Simulation summary

Q: What does hybrid DFT (HSE06) give for a (0001)-oriented surface of Co3 In1 S2 Sn1 (No. 166) (S-terminated, with Co3Sn beneath, from the bulk band edges)?
A: The ionization energy is 6.0 eV.

Q: What does r2SCAN with HSE06 band edges give for Zn_Cu in stannite-type CuZn2InS4 (defect formation energy minimized over growth conditions)?
A: The formation energy in the +1 charge state with the Fermi level at the valence band maximum is -0.91 eV and the formation energy in the 0 charge state with the Fermi level at the valence band maximum is 1.10 eV.